DFT results

According to BEEF-vdW, S_Se in cubic Lu2MnSe4 in Fd-3m (12.5% S substitution) has a M_tot per cell of 10 μB and a max. atomic spin moment ms of 4.280 μB.

At the BLYP level, the (11-20) surface of Sr2RhZn in R3m (4.3 Å film) (remark: doubtful: it includes the strain energy of another functional's geometry) shows a surface energy γ of 0.59 J/m².